DFT results

## monoclinic Ga2O3, Pd_{Ga} defect, charge 0, spin 1/2, on the Ga site with 6 O at a mean 2.00 Å, about C1 symmetry, nucleus: O with 2 Ga at 1.83 to 1.84 Å and 1 Pd at 2.00 Å, 2.0 Å from the atom with the most spin
hybrid DFT (HSE06) results
net p-electron spin within the atom's projector augmented-wave sphere: 0.004 electrons

## polar orthorhombic HfO2 (Pca21), C_{O}–Ti_{Hf}, charge -1, spin 1/2, on the O site with 3 Hf at a mean 2.10 Å, about C1 symmetry, nucleus: O with 2 Hf at 2.02 to 2.12 Å and 1 Ti at 2.10 Å, 2.66 Å from the atom with the most spin
hybrid DFT (HSE06) results
remark: this charge is never the stable one; the electron may be partly the host's own
net p-electron spin within the atom's projector augmented-wave sphere: 0.027 electrons

## 2H-AlN, Pd_{Al} defect, charge +2, spin 1/2, about Cs symmetry, nucleus: N with 3 Al at 1.94 to 1.96 Å and 1 Pd at 1.96 Å, 1.96 Å from the atom with the most spin
hybrid DFT (HSE06) results
net p-electron spin within the atom's projector augmented-wave sphere: 0.028 electrons